Calculated properties

The complex formed by substitutional Zn and a Cu interstitial defect in diamond cubic Si (charge 0, spin 1/2, about Cs symmetry, nucleus: Si with 4 Si at 2.35 to 2.36 Å, 3.86 Å from the atom with the most spin, mean of 2 alike) was studied in PBEsol on HSE06 geometries, where its site spin magnetisation (Voronoi-cell integration) equals 0.021 electrons.